Simulation summary

ScInAlN3 (P3m1, no. 156) by HSE06 → theoretical band gap 2.45 eV
InGaPAs (P3m1, no. 156), -3% axial strain along [0001] at fixed cross-section by PBE → theoretical band gap 0.29 eV
ordered W0.75Mo0.25Se2 (Imm2, no. 44), under uniaxial strain of -1.5% in the [001] direction by rVV10 → theoretical band gap 0.89 eV
Pd3P (Pnma), -1.6% uniaxial strain along [010] by AM05 → theoretical band gap 0.00 eV; vs lab value: unstrained Pd3P (Fe3C type, oP16, Pnma): band gap = 0 eV (a metal, no gap)
Pb2Bi2Te5 (Cm, no. 8) by HSE06 (remark: doubtful) → theoretical band gap 0.28 eV
TiWN2 (P4/mmm, no. 123) by r2SCAN → theoretical band gap 0.00 eV
GeSi3 (R3m), +1.2% biaxial strain in the (0001) plane by RPBE → theoretical band gap 0.58 eV
K2GeWF12 (Cmmm, no. 65) by LDA → theoretical band gap 1.80 eV